Simulation summary

trigonal CdCl$_{6}$LaTl (P-31c) was studied in r2SCAN+rVV10, where its nearest neighbours (Cd–Cl) equals 2.64 Å, its nearest neighbours (La–Cl) equals 2.80 Å and its nearest neighbours (Tl–Cl) equals 3.16 Å.
hexagonal AlFeS$_{7}$Y$_{3}$ (P6$_{3}$) was studied in DFT-r2SCAN, where its net magnetic moment equals 0.0 μB/atom.